DFT results

Within r2SCAN, Ti3PdZn6 in P21/m is found to have an average Bader charge of Ti of 1.08 e, an average Bader charge of Pd of -0.69 e and an average Bader charge of Zn of -0.42 e.
Within r2SCAN, Ca3Sr4Ba3 in #6 is found to have a mean Ba Bader volume of 54.3 Å^3, a mean Sr Bader volume of 49.6 Å^3 and a mean Ca Bader volume of 67.5 Å^3.
Within r2SCAN, CuPdSc2 in #225 is found to have a DOS(E_F) of 0.68 per eV per atom.
IrCa4O6 in #167 was studied in r2SCAN, where its mean Ir spin magnetic moment including the spin polarization it induces equals 1 μ_B.
HfNiBaS3 in #63 was studied in HSE06, where its calculated minimum direct band gap equals 0.41 eV, its calculated band gap including spin-orbit coupling equals 0.40 eV and its calculated SOC-corrected minimum direct gap equals 0.42 eV.
Within r2SCAN, Zn8Y3 in #71 is found to have a mean Y Bader volume of 16.5 Å^3 and a mean Zn Bader volume of 19.9 Å^3.
Within r2SCAN, Ba9Nb2(N3)N9 in P-1 is found to have an E(VB) − E(VB−1) of 0.00 eV.
Gd-155 Mossbauer data on Mo2GdFrO8 in #13 was studied in r2SCAN, where its gadolinium isomer shift δ_IS (rel. to source in SmPd3 matrix) equals 0.57 mm/s, its quadrupole coupling eQV_zz at the Gd site equals -5.89 mm/s, its zz component of the Gd electric-field-gradient tensor in its principal axis system equals -13.4 ×10²¹ V/m² and its asymmetry parameter η of the Gd EFG tensor equals 0.06.